According to r²SCAN, La5Nd2O10 (R-3m, no. 166) has a density of 6.83 g/cm³, an energy above competing phases of 41 meV/atom and a states at Fermi level of 0.14 per eV per atom. According to r2SCAN+rVV10, C16Hf20Sb8Tl (P-3m1, no. 164) has a density of 10.44 g/cm³, a cohesive energy of 7.18 eV/atom and a states at Fermi level of 0.153 per eV per atom. At the r²SCAN level, Ag32AuF40Li7 (P2, no. 3) shows a density of 7.05 g/cm³, an energy above competing phases of 33 meV/atom and a cohesive energy of 3.24 eV/atom. At the r2SCAN+rVV10 level, ordered SiTe0.5Se1.5 (P42nm, no. 102) shows a density of 4.41 g/cm³, an energy above competing phases of 73 meV/atom and a cohesive energy of 3.70 eV/atom. According to r²SCAN, Lu2MgS4 (Fd-3m) has a density of 5.08 g/cm³, an energy above competing phases of -13 meV/atom and a cohesive energy of 5.32 eV/atom. At the r²SCAN level, Ca3CsGe4 (Pmmn, no. 59) shows a density of 4.02 g/cm³, an energy above competing phases of 42 meV/atom, a cohesive energy of 3.41 eV/atom and a states at Fermi level of 0.24 per eV per atom. At the r²SCAN level, Ba2HfO6Ta (P63/mmc, no. 194) shows a density of 8.35 g/cm³, an energy above competing phases of 48 meV/atom and a cohesive energy of 6.91 eV/atom. According to r²SCAN, As2GaKO7 (P-1, no. 2) has a density of 4.04 g/cm³, an energy above competing phases of -25 meV/atom and a cohesive energy of 4.35 eV/atom. As measured, it has a density of 4.065 g/cm³ (triclinic, calculated from X-ray cell). At the r²SCAN level, CLiSc (F-43m, no. 216) shows a density of 2.84 g/cm³, an energy above competing phases of 27 meV/atom and a cohesive energy of 4.78 eV/atom. According to r²SCAN, C9KTa7V2 (P4/mmm, no. 123) has a density of 11.01 g/cm³, a cohesive energy of 7.56 eV/atom and a states at Fermi level of 0.323 per eV per atom. At the r2SCAN+D4 level, S2Sb3Se2Ta2 (P-1, no. 2) shows a density of 6.95 g/cm³, an energy above competing phases of 36 meV/atom and a states at Fermi level of 0.27 per eV per atom. According to r²SCAN, Mn13Pt6Sb13 (R3, no. 146) has a density of 8.35 g/cm³, an energy above competing phases of 81 meV/atom, a cohesive energy of 3.77 eV/atom and a states at Fermi level of 0.27 per eV per atom. At the r2SCAN+U level, Ba2SrFe2TiO8 (P4/mmm) shows a density of 5.82 g/cm³ and an energy above competing phases of 8 meV/atom. At the r²SCAN level, KPt4Y (P-3m1, no. 164) shows a density of 13.03 g/cm³, an energy above competing phases of 84 meV/atom, a cohesive energy of 5.31 eV/atom and a states at Fermi level of 0.58 per eV per atom. At the r²SCAN level, TlScInO2 (R-3m) shows a density of 7.35 g/cm³, an energy above competing phases of 105 meV/atom, a cohesive energy of 4.97 eV/atom and a states at Fermi level of 0.17 per eV per atom. At the r²SCAN level, Al2BaZn3 (C2, no. 5) shows a density of 5.24 g/cm³, an energy above competing phases of 37 meV/atom, a cohesive energy of 2.51 eV/atom and a states at Fermi level of 0.24 per eV per atom. According to HSEsol, Cd6Cu12Ge5PbTe24 (C2, no. 5) has a density of 6.21 g/cm³ and an energy above competing phases of 13 meV/atom. According to r²SCAN, Ba2MgZnAs2F2 (P-4m2) has a density of 5.15 g/cm³, an energy above competing phases of -9 meV/atom and a cohesive energy of 4.07 eV/atom. According to r²SCAN, Pt2Re (P63/mmc, no. 194) has a density of 21.24 g/cm³, an energy above competing phases of 77 meV/atom, a cohesive energy of 6.32 eV/atom and a states at Fermi level of 0.88 per eV per atom. At the r²SCAN level, P2SSeSi2Ti (Pnma, no. 62) shows a density of 3.07 g/cm³, an energy above competing phases of 10 meV/atom, a cohesive energy of 4.45 eV/atom and a states at Fermi level of 0.04 per eV per atom. According to r²SCAN, AlRu3 (P63/mmc, no. 194) has a density of 9.97 g/cm³, an energy above competing phases of 242 meV/atom, a cohesive energy of 5.73 eV/atom and a states at Fermi level of 1.02 per eV per atom. At the r2SCAN+rVV10 level, Cl18KNb6Y (R3, no. 146) shows a density of 3.52 g/cm³, an energy above competing phases of -16 meV/atom and a cohesive energy of 4.53 eV/atom. At the r²SCAN level, Cs2Ge2K2O15Si2Ta2 (C2, no. 5) shows a density of 4.62 g/cm³ and a cohesive energy of 5.72 eV/atom. At the r²SCAN level, ZnTa15Si6N24 (P-62m) shows a density of 10.78 g/cm³, a cohesive energy of 6.94 eV/atom and a states at Fermi level of 0.081 per eV per atom.